Calculated properties

## C₂₈H₁₆N₂ in C2/c, no. 15, applied [010]–[001] shear of +3.6%
rVV10 results
remark: doubtful: the cell isn't fully relaxed
hole effective mass (harmonic mean over directions): 4.405 m_e
strain energy: 0.128 meV atom⁻¹
τ: 0.068 GPa

## ScSiGe in Cmcm, no. 63
HSE results
remark: doubtful: it includes the strain energy of another functional's geometry
formation energy per atom: -0.4 eV/atom

## Ba₂Ir₂Al₇Tl in P2/m, no. 10
MACE-MPA-0 (machine-learned potential) results
remark: without LO-TO splitting
top zone-centre optical mode: 414 cm^-1

## Ti₄Zr₄CN in C2/m, no. 12
PET-OMat-S (machine-learned potential) results
wavenumber of the lowest-lying optical phonon at the Brillouin zone centre (negative if imaginary): 28.42 cm^-1

## CdGeTeO₆ in P-31m, no. 162
GGA-PBEsol results
formation energy per atom: -1.2 eV/atom

## Pt₄S in P-42₁c, no. 114
GGA-PBEsol results
crystallographic density Dx: 18.10 g/cm³
nearest-neighbor distance averaged over all atoms: 2.345 Å
lattice parameter a: 5.168 Å
c: 5.581 Å
⟨d⟩ from the Pt site to its 2 NNs: 2.445 Å

## Cu₃AgCd₂Si₂S₈ in C2, no. 5
OFR2 results
theoretical direct band gap: 0.961 eV

## YCu₂BiO₂Se₂ in Cm, no. 8
HSE results
energy per atom referenced to the P4mm atomic arrangement: 3.714 meV atom⁻¹

## Na2Bi2O2SSe in P4mm
DFT-LDA results
electron effective mass m*: 0.23 m_e

## MgHfNi₄ in F-43m, no. 216, -2.4% (001) biaxial strain
r²SCAN results
mean atomic volume: 13 A^3/atom

## YHg₂Al₂ in I4/mmm, no. 139
r2SCAN+SOC results
mean atomic volume: 21 A^3/atom

## InGeS₃ in C2/m, no. 12, at p = 1.5 GPa
r2SCAN+D3(BJ) results
longest Ge bond length in the first coordination shell: 2.257 Å
relative volume change: -3.949 %

## Ti₃Ni₄Ge₂Si₂ in Immm, no. 71
r²SCAN results
longest Si bond length in the first coordination shell: 2.298 Å

## Co₄Sn in R-3m, no. 166
r²SCAN results
formation energy per atom: 0.5 eV/atom

## CuAl₆ in I4/mmm, no. 139, -2.25% (001) biaxial strain
EAM (force field) results
mean atomic volume: 15 A^3/atom

## Al2Se3S2 in Cm
r2SCAN0 results
theoretical direct band gap: 3.858 eV